(CH3)2NNH2 adsorbed on Mo(110) already carrying 8.0 Cl adatoms per square nanometre (lateral cell area: 1.12 nm²) was studied in rev-vdW-DF2 (remark: this method missed its lab check on clean surfaces; the layer rearranges into a higher form than its reference, and a lower one may exist), where its surface binding energy of the adsorbate, E_b (negative if bound) equals -0.46 eV and its coverage-induced change in adsorption energy from the clean surface (positive if weaker) equals 1.32 eV.

NO adsorbed on Si/Ti-terminated C54-TiSi2(131) (axes a < b < c) was studied in optB88-vdW//rev-vdW-DF2 (remark: the same calculation in rev-vdW-DF2 missed its lab check), where its surface binding energy of the adsorbate, E_b (negative if bound) equals -3.78 eV and its formation energy relative to NH3(g), H2O(g) and H2(g) equals 0.32 eV.

Ir(CH2CHCH2)3(ads) on CH2CHCH2-precovered Ir(111) with a CH2CHCH2 areal density of 3.1 × 10^14 cm⁻² (lateral cell area: 1.61 nm²) was studied in r2SCAN+rVV10//rev-vdW-DF2 (remark: the same calculation in rev-vdW-DF2 missed its lab check on clean surfaces), where its surface binding energy of the adsorbate, E_b (negative if bound) equals -1.22 eV and its coverage-induced change in adsorption energy from the clean surface (positive if weaker) equals 0.49 eV.

adsorbed CH3 on the aluminum-terminated (100) surface of RuAl already bearing 1.9 PF3 per square nanometer (lateral cell area: 1.07 nm²) was studied in r2SCAN+rVV10//rev-vdW-DF2 (remark: the same calculation in rev-vdW-DF2 missed its lab check on clean surfaces), where its surface binding energy of the adsorbate, E_b (negative if bound) equals -1.98 eV and its coverage-induced change in adsorption energy from the clean surface (positive if weaker) equals 0.15 eV.

(CH3)2NNH2 adsorbed on Rh(111) precovered with 1.9 (Cp) per nm² (1.57 nm² cell) was studied in r2SCAN+rVV10//rev-vdW-DF2 (remark: the same calculation in rev-vdW-DF2 missed its lab check on clean surfaces; the slab's lower magnetic state isn't used), where its surface binding energy of the adsorbate, E_b (negative if bound) equals -1.49 eV.